Computed values

compound; case; functional; remark; result
Ge–Ge bond scission in Ge(OH)3-GeH3 (Ge cluster model) by aqueous HF2⁻ in the presence of NH4⁺; microsolvated by 3 additional H2O, c(preassociated etchant) = 1 mol/L, associative path; r²SCAN-D4/SMD//B3LYP-D4; this method missed its lab check; "Gibbs free energy of the reactant complex relative to the separated reactants at 25 °C 16.2 kJ mol⁻¹; ΔG_TS1 referenced to the separate reactants (Ge–F bond making and H transfer, T = 25 °C) 43.6 kJ mol⁻¹; ΔG of the first intermediate (adduct) vs. separated reactants at 25 °C 23.6 kJ mol⁻¹; Gibbs free energy of TS2 (Ge–Ge bond cleavage) relative to the separated reactants at 25 °C 139.7 kJ mol⁻¹; G_rel of intermediate 2 after bond scission and attachment of a new group to the center (25 °C, reference: separated reactants) 129.9 kJ mol⁻¹; Gibbs free energy of TS3 (H transfer) relative to the separated reactants at 25 °C 128.6 kJ mol⁻¹"
free-standing Hf0.5Zr0.5O2 slab (parent phase: polar orthorhombic Pca21, orientation: (100), cation layers: 6); polar axis ∥ c, Hf–Zr alternating planes, 1×2 cell, bare, 2 Lu on Hf and 1 V_O per 51 Å² cell, dopants one cation layer beneath the surface at the lower-vacuum-level face (as found before doping); r²SCAN+rVV10; "not checked against measurements; the doped film is only metastable"; "average ECN of Lu 5.75; average bond length around lutetium 2.167 Å; mean net atomic charge of Lu from Bader analysis 2.08 e; d_min(Lu–Lu) 3.44 Å; separation of the closest Lu–V_O pair 2.05 Å; mean per-bond change in bond vector at large distances from the dopants 0.02 Å"